First-principles data

pyrite-type CdSe$_{2}$, point defect Se$_{Cd}^{×}$, 24-atom host supercell, Se-rich regime; PET-MAD-S 1.6 (machine-learned potential); energy of formation 1.83 eV
Li$_{2}$MgCdBi$_{2}$ intermetallic (P-4m2, #115), point defect V$_{Bi}^{×}$, 24-atom cell, μ$_{i}$ = μ$_{i}$(pure element); r2SCAN+D4; energy of formation 2.61 eV
Ag3AuS2 (C2/c), neutral O interstitial, 24-atom cell, from the pure elements; LDA (remark: doubtful: it includes the strain energy of another functional's geometry); energy of formation -0.91 eV
strontium monofluorophosphate (SrPO$_{3}$F) (P2$_{1}$/c, #14), point defect O$_{i}^{×}$, 24-atom cell, μ$_{i}$ = μ$_{i}$(pure element); TM (remark: doubtful: it includes the strain energy of another functional's geometry); energy of formation 1.90 eV
Sc$_{2}$Ni$_{5}$Cu$_{5}$ intermetallic (Pmmm, #47), point defect V$_{Ni}^{×}$ (next to 5 Cu and 3 Ni), 24-atom cell, μ$_{i}$ = μ$_{i}$(pure element); HSE06 (remark: doubtful: it includes the strain energy of another functional's geometry); energy of formation 0.95 eV
Zn$_{3}$GeSb$_{4}$ (I-42m, #121), point defect Zn$_{i}^{×}$, 32-atom cell, μ$_{i}$ = μ$_{i}$(pure element); LDA (remark: doubtful: it includes the strain energy of another functional's geometry); energy of formation -0.21 eV
Tl$_{6}$SI$_{4}$ (P4/mnc, #128), point defect V$_{Tl}^{×}$ (site 2 of 2), 44-atom cell, μ$_{i}$ = μ$_{i}$(pure element); PET-OMat-S (machine-learned potential); energy of formation 1.00 eV
AgZn$_{4}$ intermetallic (I4/mmm, #139), point defect V$_{Zn}^{×}$ (next to 12 Zn), 25-atom host supercell, Ag-rich regime; r2SCAN+D3(BJ)-ATM (remark: doubtful); energy of formation 0.43 eV
NiGeP3 (Cc), neutral B interstitial, 30-atom cell, from the pure elements; LDA (remark: doubtful: it includes the strain energy of another functional's geometry); energy of formation 2.03 eV
Ti$_{3}$Ru$_{8}$Al$_{5}$ intermetallic (I4mm, #107), point defect V$_{Al}^{×}$ (site 5 of 5), 32-atom cell, μ$_{i}$ = μ$_{i}$(pure element); r2SCAN; energy of formation 4.62 eV
Ca$_{2}$Co$_{4}$Ge$_{3}$P (P4mm, #99), point defect V$_{Co}^{×}$ (next to 4 Ge), 40-atom cell, μ$_{i}$ = μ$_{i}$(pure element); r2SCAN; energy of formation 0.81 eV
TiMo3S5Se3 (Cm), neutral Se-on-S antisite (site 2 of 5), 24-atom cell, from the pure elements; HSE06+D3(BJ) (remark: doubtful: it includes the strain energy of another functional's geometry); energy of formation 0.34 eV
manganese aluminum boride (Mn$_{3}$AlB$_{4}$) (Pmmm, #47), point defect V$_{B}^{×}$ (3-fold site), 32-atom cell, μ$_{i}$ = μ$_{i}$(pure element); PBEsol; energy of formation 0.56 eV
strontium yttrium telluride (SrY$_{2}$Te$_{4}$) (P2/m, #10), point defect V$_{Sr}^{×}$, 28-atom cell, μ$_{i}$ = μ$_{i}$(pure element); r2SCAN; energy of formation 5.41 eV
ScHfPt intermetallic (Pnma, #62), point defect Sc$_{Pt}^{×}$, 24-atom cell, μ$_{i}$ = μ$_{i}$(pure element); PBEsol; energy of formation 4.48 eV
InGa$_{5}$PAs$_{5}$ (Pm, #6), point defect V$_{Ga}^{×}$ (site 3 of 5), 24-atom cell, μ$_{i}$ = μ$_{i}$(pure element); HSE06 (remark: doubtful: it includes the strain energy of another functional's geometry); energy of formation 4.36 eV
BaPd$_{5}$Au$_{7}$ intermetallic (C2, #5), point defect V$_{Au}^{×}$ (next to 8 Au, 1 Ba and 5 Pd), 26-atom cell, μ$_{i}$ = μ$_{i}$(pure element); optB88-vdW (remark: doubtful: it includes the strain energy of another functional's geometry); energy of formation 0.73 eV
RhPd14Ag (Amm2), neutral Ag-on-Pd antisite (site 3 of 7), 48-atom cell, from the pure elements; PBEsol; energy of formation 0.02 eV
YAg4Al8 (C2/m), neutral Ag-on-Al antisite (12-fold site), 26-atom cell, from the pure elements; PET-OMat-S (machine-learned potential); energy of formation -0.35 eV
magnesium cadmium zinc selenide (MgCdZnSe$_{3}$) (P3m1, #156), point defect V$_{Zn}^{×}$, 54-atom cell, μ$_{i}$ = μ$_{i}$(pure element); PET-OMat-S (machine-learned potential); energy of formation 2.58 eV
LaRu$_{2}$Ga$_{3}$ intermetallic (P6/mmm, #191), point defect V$_{La}^{×}$, 36-atom cell, μ$_{i}$ = μ$_{i}$(pure element); TM (remark: doubtful: it includes the strain energy of another functional's geometry); energy of formation 4.28 eV
Pb$_{3}$SnSe$_{2}$Te$_{2}$ (P4mm, #99), point defect V$_{Te}^{×}$ (next to 6 Pb), 32-atom cell, μ$_{i}$ = μ$_{i}$(pure element); rVV10; energy of formation 1.90 eV
ZrIrIn5 (P4/mmm), neutral Zr interstitial, 28-atom cell, from the pure elements; vdW-DF2 (remark: doubtful: it includes the strain energy of another functional's geometry); energy of formation 2.48 eV
Au$_{4}$GeBi$_{2}$ (P2$_{1}$/m, #11), point defect Ge$_{i}^{×}$, 28-atom cell, μ$_{i}$ = μ$_{i}$(pure element); SevenNet-l3i5 (machine-learned potential); energy of formation 0.43 eV